CsCl-type CsI, -3.6% biaxial strain parallel to (110) by DFT-PBE → density 4.436 g cm⁻³, avg. NN distance rNN 3.899 angstrom, min. I–1NN distance 3.899 angstrom, longest I–X distance (X = first-shell neighbor) 4.072 angstrom, out-of-plane strain ε⊥ for the (110) orientation 2.763 %; vs lab value: unstrained CsI (Pm-3m): density 4.51 g/cm³ (298 K, unactivated)